1. Q³ α-cristobalite SiO2(101) surface (4.9 SiOH nm⁻²), band of the O-H stretch of weakly hydrogen-bonded OH bonded to Si (2 modes per cell) at the reacting site before the step O-H* + SiPh(OMe)3 → O-SiPh(OMe)2* + MeOH, slab model with a cell area of 1.6 nm²: r²SCAN+rVV10 (remark: not checked against measurements) absolute IR intensity A per cell (E-field perpendicular to the surface) 36 km/mol
2. H–Si(100)(2×1) with one Si–H bond per dimer atom, band of the scissor of CH2 bonded to two C (mixed with the antisymmetric deformation of CH3 bonded to O; one mode per cell) at the reacting site after the step Si-H* + Si(nPr)(OMe)3 → Si-Si(nPr)(OMe)2* + MeOH, slab model with a cell area of 1.2 nm²: GGA-PBEsol (remark: not checked against measurements; the product may have lower forms; rough, from few k-points) per-cell infrared absorption intensity summed over x and y in the surface plane 16 km/mol